DFT results

Calculations on Cu2GeTe3 (space group Imm2) with hybrid DFT (HSE06) (remark: doubtful: it includes the strain energy of another functional's geometry) yield a ΔE (vs. Cc phase) of 1.20 meV atom⁻¹.